First-principles data

crystal  space group  system  theory  remark  result
tetragonal Si3C2Ge  #119  (100) face, 4.9 Å thick  DFT-r2SCAN  -  work function Φ 5.09 eV
trigonal MoSSe  #164  bromine atom occupying a sulfur lattice site (Br_S), site fraction 1/8  PBE+D3(BJ)  doubtful  total spin moment m_s of the cell 0.114 Bohr magnetons; largest atomic spin magnetic moment 0.032 Bohr magnetons
hexagonal ZrSiC2  #186  (10-10) face, 11.4 Å thick  DFT-r2SCAN  -  VBM depth below vacuum 2.95 eV
cubic Cu3Ni intermetallic  #221  -  EAM (force field)  -  bulk modulus 148 GPa